DFT results

r2SCAN predicts that the (201) facet of L10 NiPt has a surface energy of 2.0 J m-2.

r2SCAN gives the (100) facet of LiMg₄RhF₁₂ (Cmm2) a surface energy of 0.8 J m-2.